Calculations on gaseous In(SH) (name: (sulfanyl)indium) with ωB97M-V//ωB97X-D3(BJ) (remark: not checked against measurements) yield an IP_vert of 8.52 eV, an adiabatic IP of 8.53 eV, an E(neutral) − E(anion) with both at the neutral equilibrium geometry of 0.36 eV, an AEA of 0.44 eV and an anion VDE of 0.47 eV.